Computed values

LaAlO3 glass, reaction Al-O + NH3 → Al-NH2 + H-O of one molecule with one Al-O bond, in the reacted configuration of a chosen 1.81 Å Al–O bond whose attacked Al is bonded to 4 O and whose leaving O is bonded to 2 Al and 2 La at 94°, 97° and 158° to it
functional: r²SCAN+rVV10
remark: a learned potential made the glass; other bonds change too; the attacked bond doesn't fully break; the search may have missed a lower form
separation between the Al under attack and the departing O: 1.94 angstrom
Al(attacked)–N(molecule) distance: 2.01 angstrom
distance d(N–H) between the molecule's N and the H being transferred: 2.45 angstrom
interatomic distance between the departing O and the migrating H: 1.00 angstrom